α-cristobalite SiO2(101) with 4.9 single silanols per nm², reaction O-SiH2(NEt2)* + H2O → O-SiH(NEt2)(OH)* + H2 (co-reactant's ligand exchange; following O-H* + SiH2(NEt2)2 → O-SiH2(NEt2)* + HNEt2; the grafted Si is bonded to one O of the surface), 1.63 nm² cell by HSE06-D3(BJ)//r2SCAN+rVV10 with a CCSD(T) cluster correction (remark: r2SCAN+rVV10 missed its lab check on barriers; a higher saddle may lie on the way) => ΔE‡ relative to the adsorbed reactants 1.85 eV, barrier height measured from the separated reactants 1.13 eV, transition-state energy relative to the adsorbed products 1.74 eV